CuGa5Se8 (P-42m) | r2SCAN meta-GGA | DOS-weighted average of E − E_VBM over occupied Se 4p states -3.37 eV
Zr2Ti4Co3N3 (C2/c) | r2SCAN meta-GGA | per-atom electron population of the occupied Zr(4d) states 2.9 | centre of gravity of the occupied Zr 4d states with respect to the Fermi energy -2.56 eV | per-atom electron population of the occupied Ti(3d) states 2.7 | centre of gravity of the occupied Ti 3d states with respect to the Fermi energy -2.64 eV | per-atom electron population of the occupied Co(3d) states 7.8 | centre of gravity of the occupied Co 3d states with respect to the Fermi energy -2.19 eV
La6Au2Al (Immm) | r2SCAN meta-GGA | average QTAIM charge of La 0.89 e | average QTAIM charge of Au -1.79 e | average QTAIM charge of Al -1.73 e
Pb6AmF15 (R3m) | r2SCAN meta-GGA | magnetic moment at the Am site 5.53 Bohr magnetons
SrRhPuO6 (P-31c) | r2SCAN+U | hull distance 111 meV/atom | density ρ 6.68 g/cm^3
Ag2BeSiS4 (I-4) | HSE06 hybrid DFT | calculated smallest direct gap 3.52 eV | calculated band gap including spin-orbit coupling 3.37 eV
Sc4HfZn5 (P4/mmm) | r2SCAN meta-GGA | C11 123 GPa | C12 74.0 GPa | C13 71.4 GPa | C33 126 GPa | C44 78.7 GPa | C66 77.5 GPa
TlSn2MoF8 (P-1) | HSE06 hybrid DFT | size of the largest magnetic moment inside any molybdenum atomic sphere 1.76 Bohr magnetons